{"compound": "diamond-cubic Ge", "system": "interstitial lithium atom, charge state +1", "method": "r2SCAN", "Li–Ge interatomic distance (4 closest Ge neighbours) [Å]": 2.54, "Li–Ge bond-stretching stiffness for each of the 4 Ge atoms closest to Li [eV/Å²]": 2.2, "Li–Ge distance (5th to 10th nearest Ge atoms) [Å]": 2.87, "Li–Ge stretching force constant for the 5th to 10th nearest Ge atoms [eV/Å²]": 0.8}